formula; system; method; remark; result
surface decomposition of CNH₂* to CNH* + H* on the Si termination of Mo₅Si₃(110); -; harmonic transition-state theory on rev-vdW-DF2; this method missed its lab check on barriers; "log10 k_fwd (s⁻¹) at 200 °C -1.6; log10 k_fwd (s⁻¹) at 300 °C 0.9; log10 k_fwd (s⁻¹) at 400 °C 2.6; log10 of the reverse rate constant in s⁻¹ at 300 °C, per site at unit coverages 3.1"
perovskite BaTiO₃ with 1 Bi and 1 Li both substituting for Ba per 8 formula units; minimum-energy configuration among those sampled, fully optimized, P4mm symmetry, a ≤ b ≤ c in pseudocubic notation; DFT (PBEsol); the same calculation in PBEsol on the r2SCAN+rVV10 structure missed its lab check; "high-frequency dielectric constant along a 6.14; optical dielectric constant along the b axis 6.14; optical permittivity ε∞ along c 5.39"
H-passivated Si(100)-2×1 surface made up of H–Si–Si–H dimers; "band of the antisymmetric N-C stretch of CH3 bonded to N (mixed with the rock of CH3 bonded to N; one mode per cell) at the reacting site after the step Si-H* + Mo(NtBu)2(NMe2)2 → Si-Mo(NtBu)2(NMe2)* + HNMe2, 1.2 nm² supercell"; DFT (PBEsol); "not checked against measurements; the product may have lower forms; rough, from few k-points"; IR intensity per cell summed over both in-plane directions 0.1 km/mol
gas-phase abstraction Sc(MeCp)3 + CH3 → Sc(cyclo[C(CH2)CHCHCHCH])(MeCp)2 + CH4; -; transition-state theory with Eckart tunneling on ωB97M-V//ωB97X-D3(BJ); not checked against measurements; "common logarithm of the high-pressure limiting rate coefficient in cm³ molecule⁻¹ s⁻¹ at 100 °C -18.1; common logarithm of the high-pressure limiting rate coefficient in cm³ molecule⁻¹ s⁻¹ at 200 °C -17.2; common logarithm of the high-pressure limiting rate coefficient in cm³ molecule⁻¹ s⁻¹ at 300 °C -16.6; common logarithm of the high-pressure limiting rate coefficient in cm³ molecule⁻¹ s⁻¹ at 400 °C -16.0"